Computed values

Calculations on the (010) surface plane of Al$_2$HfIr (space group Cmcm, No. 63) (9.6 Å thick film) with PBEsol yield an E$_{vac}$ − E$_F$ of 3.7 eV.
Calculations on a S-on-N substitution (S$_\text{N}$) (site 2 of 2) in CCr$_4$N$_3$Nb$_4$ (space group Amm2, No. 38) (site fraction 1/6) with OFR2 yield a DOS near E$_F$ (about ±0.4 eV) of 0.430 states/eV per atom.